## monoclinic hafnium(IV) oxide, niobium–tin complex (Nb_Hf–Sn_Hf)
r2SCAN results
metastable transition level ε(0/1−) measured from the VBM: 3.80 eV
metastable transition level ε(1−/2−) measured from the VBM: 3.73 eV